Simulation summary

antipolar orthorhombic (Pbca) Hf0.5Zr0.5O2 with Al on 6.25% of the cation sites, Ti on 3.12% of the cation sites and compensating vacancies on 1.56% of the O sites, stress-free, one quasi-random Zr15Hf14Al2TiO63 cell by DFT-PBEsol (remark: not checked against measurements) => shortest edge length of the pseudo-cubic unit cell 4.987 Å, intermediate-length cell edge in the pseudocubic setting 5.026 Å, pseudocubic long-axis length 5.201 Å
Ti-doped tetragonal HfO₂ (P42/nmc) with 12.5% of the cation sites substituted, clamped to the polar phase's (111) plane at -2% biaxial strain, in its own lowest orientation, one quasi-random Hf28Ti4O64 cell by DFT-PBEsol (remark: not checked against measurements; the tetragonal cell is distorted, and is tetragonal only on average) => shortest edge length of the pseudo-cubic unit cell 5.025 Å, intermediate-length cell edge in the pseudocubic setting 5.033 Å, pseudocubic long-axis length 5.193 Å
polar orthorhombic (Pca21) ZrO₂ with Y on 12.5% of the cation sites and compensating vacancies on 3.12% of the O sites, clamped to the polar phase's (001) plane at +2% biaxial strain, in its own lowest orientation, one quasi-random Zr28Y4O62 cell by DFT-PBEsol (remark: not checked against measurements) => shortest edge length of the pseudo-cubic unit cell 5.031 Å, intermediate-length cell edge in the pseudocubic setting 5.191 Å, pseudocubic long-axis length 5.374 Å
antipolar Pbca phase of HfO₂ with 6.25% Sn substitution on the cation sublattice, clamped to the polar phase's (111) plane at +2% biaxial strain, in its own lowest orientation, one quasi-random Hf30Sn2O64 cell by r²SCAN+rVV10 (remark: not checked against measurements) => shortest edge length of the pseudo-cubic unit cell 5.045 Å, intermediate-length cell edge in the pseudocubic setting 5.087 Å, pseudocubic long-axis length 5.265 Å
non-polar orthorhombic (Pbcn) HfO2 with N on 3.12% of the anion sites and compensating vacancies on 1.56% of the O sites, clamped to the polar phase's (001) plane at -2% biaxial strain, in its own lowest orientation, Hf32O61N2 cell by DFT-PBEsol (remark: not checked against measurements) => shortest edge length of the pseudo-cubic unit cell 4.919 Å, intermediate-length cell edge in the pseudocubic setting 5.120 Å, pseudocubic long-axis length 5.717 Å
Al-doped orthorhombic Pbcn Hf₀.₇₅Zr₀.₂₅O₂ with 6.25% of cation sites doped and charge-compensating O vacancies on 1.56% of O sites, stress-free, one quasi-random Hf23Zr7Al2O63 cell by DFT-PBEsol (remark: not checked against measurements) => shortest edge length of the pseudo-cubic unit cell 4.920 Å, intermediate-length cell edge in the pseudocubic setting 5.161 Å, pseudocubic long-axis length 5.634 Å
monoclinic ZrO₂ of space group P21/c doped with Y at a 3.12% cation-site fraction and Cl at a 1.56% anion-site fraction, stress-free, one quasi-random Zr31YO63Cl cell by DFT-PBEsol (remark: not checked against measurements) => shortest edge length of the pseudo-cubic unit cell 5.144 Å, intermediate-length cell edge in the pseudocubic setting 5.249 Å, pseudocubic long-axis length 5.278 Å
polar orthorhombic ZrO₂ (space group 29) with a cation-site Ce fraction of 6.25%, clamped to the polar phase's (001) plane at +2% biaxial strain, in its own lowest orientation, one quasi-random Zr30Ce2O64 cell by r²SCAN+rVV10 (remark: not checked against measurements) => shortest edge length of the pseudo-cubic unit cell 5.026 Å, intermediate-length cell edge in the pseudocubic setting 5.189 Å, pseudocubic long-axis length 5.394 Å
polar orthorhombic (Pca21) ZrO₂ with Ba on 6.25% of the cation sites and compensating vacancies on 3.12% of the O sites, clamped to the polar phase's (111) plane at 0% biaxial strain, in its own lowest orientation, one quasi-random Zr30Ba2O62 cell by DFT-r2SCAN (remark: not checked against measurements) => shortest edge length of the pseudo-cubic unit cell 5.070 Å, intermediate-length cell edge in the pseudocubic setting 5.159 Å, pseudocubic long-axis length 5.332 Å